Simulation summary

Compound; System; Functional; Remark; Result
In-Ga-O in the amorphous phase (In:Ga at. ratio 2:1); "Ga atom (neighbours O at 1.95, 1.98, 1.99, 1.99 and 2.01 Å; H at 1.75 Å; nearest metal In at 2.97 Å; 1.75 Å from the defect) at an O vacancy holding one H (charge -1; as H on metal; the missing O was bonded to 2 In and 1 Ga; nearest metals Ga at 1.5 Å, In at 2.0 Å, In at 2.6 Å, In at 3.2 Å and Ga at 3.2 Å)"; DFT-r2SCAN; "such values missed their lab check; a learned potential made the glass; it may ionize in a larger cell; metals trap two of the electrons, and in HSE06 such forms are almost never as stable as charge +1"; "quadrupole coupling C_Q of ⁷¹Ga 7.7 MHz; field-gradient asymmetry η 0.55"
In-Ga-O in the amorphous phase (In:Ga at. ratio 1:2); "Ga atom (bonded to 4 O; 3.80 Å from the defect) at interstitial H (charge -1; as H on metal; nearest metals Ga at 1.7 Å, In at 1.9 Å, In at 2.4 Å, Ga at 2.9 Å and Ga at 3.4 Å)"; DFT-r2SCAN; "such values missed their lab check; a learned potential made the glass; usually not the lowest form at this charge"; "quadrupole coupling C_Q of ⁷¹Ga -16.2 MHz; field-gradient asymmetry η 0.81"
amorphous Ga-Zn oxide (Ga:Zn = 5:1); "Ga atom (bonded to 4 O; to 5 O without the defect; 2.44 Å from the defect) at an O vacancy (charge +2; the missing O was bonded to 2 Ga and 1 Zn; nearest metals Zn at 2.2 Å, Ga at 2.4 Å, Ga at 2.9 Å, Zn at 3.3 Å and Ga at 3.3 Å)"; DFT-r2SCAN; "such values missed their lab check; a learned potential made the glass; includes a lasting rearrangement of the glass"; "quadrupole coupling C_Q of ⁷¹Ga 16.1 MHz; field-gradient asymmetry η 0.53"
a-InGaZnO (In:Ga:Zn = 2:3:1); "Ga atom (bonded to 4 O; to 5 O without the defect; 3.93 Å from the defect) at interstitial H (charge -1; as H on metal; nearest metals In at 1.8 Å, Zn at 1.9 Å, Ga at 2.3 Å, In at 2.6 Å and In at 3.5 Å)"; HSE06 on r2SCAN geometries; "such values missed their lab check; a learned potential made the glass; usually not the lowest form at this charge; includes a lasting rearrangement of the glass"; quadrupole coupling C_Q of ⁷¹Ga 20.8 MHz
amorphous In-Ga-Zn oxide (In:Ga:Zn = 1:4:1); "Ga atom (bonded to 4 O; 2.98 Å from the defect) at interstitial H (charge -1; as H on metal; nearest metals In at 1.9 Å, In at 2.1 Å, Ga at 2.8 Å, In at 3.0 Å and Ga at 3.0 Å)"; DFT-r2SCAN; "such values missed their lab check; a learned potential made the glass; usually not the lowest form at this charge"; "quadrupole coupling C_Q of ⁷¹Ga 14.2 MHz; field-gradient asymmetry η 0.69"
In-Ga-O in the amorphous phase (In:Ga at. ratio 1:5); "Ga atom (bonded to 4 O; to 5 O without the defect; 2.05 Å from the defect) at an O vacancy (charge +2; the missing O was bonded to 1 In and 2 Ga; nearest metals Ga at 2.1 Å, Ga at 2.4 Å, In at 2.5 Å, Ga at 3.6 Å and Ga at 3.6 Å)"; HSE06 on r2SCAN geometries; "such values missed their lab check; a learned potential made the glass; includes a lasting rearrangement of the glass"; quadrupole coupling C_Q of ⁷¹Ga -9.0 MHz
amorphous Ga2O3; "Ga atom (bonded to 4 O; 2.89 Å from the defect) at interstitial H (charge -1; as H on metal; nearest metals Ga at 1.6 Å, Ga at 2.0 Å, Ga at 2.7 Å, Ga at 2.9 Å and Ga at 2.9 Å)"; LAK on r2SCAN geometries; "such values missed their lab check; a learned potential made the glass; usually not the lowest form at this charge"; quadrupole coupling C_Q of ⁷¹Ga -17.1 MHz
Ga-Zn-O in the amorphous phase (Ga:Zn at. ratio 2:1); Ga atom (bonded to 4 O at 1.79 to 1.89 Å), pristine, quenched model 7; LAK on r2SCAN geometries; "such values missed their lab check; a learned potential made the glass"; quadrupole coupling C_Q of ⁷¹Ga -14.3 MHz